Simulation summary

amorphous SiO₂ with 4.1 OH per 100 Å² of surface, reaction O-H* + MoCl5 → O-MoCl4* + HCl at a full inhibitor layer of phenylphosphonic acid (bound by PhPO3H2 + OH* → PC6H6O3* + H2O; 3.4 per nm²), less one molecule per cell,, A = 1.45 nm², P = 10 Pa by transition-state theory on rev-vdW-DF2//r²SCAN+rVV10 (remark: not checked against measurements; from a constrained structure, not a true saddle; one patch of a glass that a learned potential made; the slab has a lower form; with estimated vibrations) => log10(k/s⁻¹) from the adsorbed state at 400 °C -4.5